{"compound": "RbKPdBr4", "space_group": "Pmmm", "system": "+3.38% shear strain between [001] and [100]", "method": "r2SCAN", "remark": "without LO-TO splitting", "maximum zone-center phonon frequency (no LO-TO splitting) [1/cm]": 245}
{"compound": "Co2Sn3Pb", "space_group": "Fmm2", "system": "at 4 GPa", "method": "r2SCAN", "remark": "without LO-TO splitting", "maximum zone-center phonon frequency (no LO-TO splitting) [1/cm]": 226}
{"compound": "NiMo", "space_group": "Pmma", "method": "MACE-MPA-0 (machine-learned potential)", "remark": "without LO-TO splitting", "maximum zone-center phonon frequency (no LO-TO splitting) [1/cm]": 201}
{"compound": "PbSn₂Si", "space_group": "P3m1", "system": "lattice parameters set to Sn₂GeSi values", "method": "PBEsol", "remark": "without LO-TO splitting", "maximum zone-center phonon frequency (no LO-TO splitting) [1/cm]": 470}
{"compound": "PbPdF₆", "space_group": "R3̄m", "method": "PBEsol", "remark": "without LO-TO splitting", "maximum zone-center phonon frequency (no LO-TO splitting) [1/cm]": 567}
{"compound": "rhombohedral lanthanum aluminium oxide", "space_group": "R3̄c", "system": "(0001)-plane biaxial strain: -4.5%, cell clamped out of plane", "method": "r2SCAN", "remark": "without LO-TO splitting", "maximum zone-center phonon frequency (no LO-TO splitting) [1/cm]": 801}
{"compound": "CuF₃ (copper trifluoride)", "space_group": "R3̄c", "method": "PET-OMAD-S+D3(BJ) (machine-learned potential)", "remark": "without LO-TO splitting", "maximum zone-center phonon frequency (no LO-TO splitting) [1/cm]": 565}
{"compound": "Al₃AgTi₂", "space_group": "Cmmm", "system": "-0.75% (010) biaxial strain", "method": "r2SCAN", "remark": "without LO-TO splitting", "maximum zone-center phonon frequency (no LO-TO splitting) [1/cm]": 352}
{"compound": "Cu2HgTiSe4", "space_group": "I-42m", "method": "LDA", "remark": "without LO-TO splitting", "maximum zone-center phonon frequency (no LO-TO splitting) [1/cm]": 334}
{"compound": "rock-salt magnesium selenide", "space_group": "Fm3̄m", "method": "r2SCAN", "remark": "without LO-TO splitting", "maximum zone-center phonon frequency (no LO-TO splitting) [1/cm]": 183}
{"compound": "CuPt₂Mo", "space_group": "Pmmm", "method": "EAM (force field)", "remark": "without LO-TO splitting", "maximum zone-center phonon frequency (no LO-TO splitting) [1/cm]": 205}
{"compound": "NbNi", "space_group": "P4/mmm", "method": "SOGGA11", "remark": "without LO-TO splitting", "maximum zone-center phonon frequency (no LO-TO splitting) [1/cm]": 207}
{"compound": "Pd₂La₂O₅", "space_group": "P4₂/m", "system": "+4.5% [001]/[110] shear strain", "method": "r2SCAN", "remark": "without LO-TO splitting", "maximum zone-center phonon frequency (no LO-TO splitting) [1/cm]": 565}
{"compound": "Cu₂SiS₃", "space_group": "Cmc2₁", "system": "+2% uniaxial deformation along [100], cell otherwise fixed", "method": "PBEsol", "remark": "without LO-TO splitting", "maximum zone-center phonon frequency (no LO-TO splitting) [1/cm]": 528}
{"compound": "WAlO4", "space_group": "Cmmm", "method": "HISS", "remark": "without LO-TO splitting", "maximum zone-center phonon frequency (no LO-TO splitting) [1/cm]": 933}
{"compound": "PdV", "space_group": "Pmma", "system": "-0.75% [100] uniaxial strain", "method": "r2SCAN", "remark": "without LO-TO splitting", "maximum zone-center phonon frequency (no LO-TO splitting) [1/cm]": 240}